1. cubic boron nitride, pair made of Si on the B site and a vacancy on the N sublattice, charge 0, spin 1, about C3v symmetry, nucleus: B with 4 N at 1.55 to 1.58 Å, 2.65 Å from the atom with the most spin, mean of 6 alike: PBEsol on HSE06 geometries isotropic hyperfine parameter a for ¹¹B 2.35 MHz, ¹¹B anisotropic hyperfine constant b (A∥ = a + 2b) 0.67 MHz, ¹¹B nuclear quadrupole coupling eQV_zz/h 0.14 MHz, Voronoi atomic spin population ρ 0.005 electrons